Ti4Co16Cu3Ni in P-43m
functional: DFT (PBEsol)
magnetic moment per atom: 0.70 μ_B/atom

Co2PtNi2(10-11) surface in R-3m, 8.9 Å thick film
functional: DFT-LDA
magnetic moment per atom: 1.04 μ_B/atom

PtNi3(10-10) surface in R-3m, 6.0 Å thick film
functional: r2SCAN meta-GGA
magnetic moment per atom: 0.74 μ_B/atom

GdFe2B2(101) surface in I4/mmm, 13.4 Å thick film
functional: DFT (PBEsol)
magnetic moment per atom: 1.83 μ_B/atom

CrPd2Au6(010) surface in C2/m, 4.0 Å thick film
functional: HSE06 hybrid DFT
remark: not the ground state
magnetic moment per atom: 0.52 μ_B/atom

U4ReOsAl6 in P-3m1
functional: LDA (VWN)
magnetic moment per atom: 0.59 μ_B/atom

K2MoCl4Br2 in C2/m
functional: HSE06 hybrid DFT
magnetic moment per atom: 0.22 μ_B/atom

IrCo2(001) surface in C2/m, 17.5 Å thick film
functional: r2SCAN meta-GGA
magnetic moment per atom: 1.45 μ_B/atom

Rb2NaCrF6(110) surface in Fm-3m, 8.9 Å thick film
functional: DFT (PBEsol)
magnetic moment per atom: 0.30 μ_B/atom

DyPd2Pb in Fm-3m
functional: MS-B86bl
magnetic moment per atom: 1.19 μ_B/atom

Rh2AgSn2, (100) surface slab, ≈11-Å-thick layer with the outermost Rh substituted by Co, indices in the ordered crystal's lattice basis
functional: DFT (PBEsol)
magnetic moment per atom: 0.16 μ_B/atom

TiAu2Al, (110) surface slab, t ≈ 9 Å, outermost Al atoms replaced with In
functional: r2SCAN meta-GGA
magnetic moment per atom: 0.27 μ_B/atom

Pd5Ni7 in C2/m, (100) surface, 17.5 Å film
functional: r2SCAN meta-GGA
magnetic moment per atom: 0.64 μ_B/atom

Ti2Co7, (001) surface slab, t ≈ 12 Å, outermost Co atoms replaced with Ni
functional: DFT (PBEsol)
magnetic moment per atom: 0.61 μ_B/atom

CrRu5(010) surface in Cm, 6.7 Å thick film
functional: DFT (PBEsol)
remark: doubtful
magnetic moment per atom: 0.07 μ_B/atom

MnFe2Ga(110) surface in Fm-3m, 4.0 Å thick film
functional: r2SCAN meta-GGA
remark: not the ground state
magnetic moment per atom: 1.99 μ_B/atom

LaFeF6 in Fm-3m
functional: r2SCAN meta-GGA
magnetic moment per atom: 0.62 μ_B/atom

Pt3Ni in R-3m, (11-20) surface, 8.2 Å film
functional: HSE06 hybrid DFT
magnetic moment per atom: 0.65 μ_B/atom

Hf2Co6B in Fm-3m, (111) surface, 4.3 Å film
functional: r2SCAN meta-GGA
magnetic moment per atom: 0.65 μ_B/atom

NbFe2Te3 in P21/m
functional: r2SCAN+rVV10
magnetic moment per atom: 0.78 μ_B/atom

YbFe2 in P63/mmc, (10-10) surface, 4.3 Å film
functional: r2SCAN meta-GGA
remark: 4f moments left out
magnetic moment per atom: 1.72 μ_B/atom

Co2PdNi2, (10-11) surface slab, thickness t ≈ 9 Å (ordered-cell indices)
functional: AM05
magnetic moment per atom: 1.02 μ_B/atom

Co4Ni5(100) surface in I4/mmm, 3.7 Å thick film
functional: r2SCAN+rVV10
magnetic moment per atom: 1.34 μ_B/atom

MoGaO3(001) surface in C2/c, 7.8 Å thick film
functional: HSE06 hybrid DFT
remark: not the ground state; doubtful
magnetic moment per atom: 0.27 μ_B/atom